r2SCAN predicts that the (100) surface plane of La<sub>5</sub>Ni<sub>6</sub>In<sub>11</sub> in Cmmm, #65 (terminated by half a layer of Ni over 2 Ni and, on the other side, terminated by half a layer of Ni over LaIn<sub>5</sub>) has a mean surface excess energy per unit area of 1.05 J m⁻² and an average of the principal surface stresses (mean of both faces, tension positive) of 1.2 N/m. r2SCAN+rVV10 with HSE06 band edges predicts that a Hg<sub>i</sub> center in HgCd<sub>3</sub>Cl<sub>8</sub> in R-3m, #166 (host decomposition products as atomic reservoirs) (remark: further charges may be stable) has a defect formation energy at mid-gap of 1.19 eV.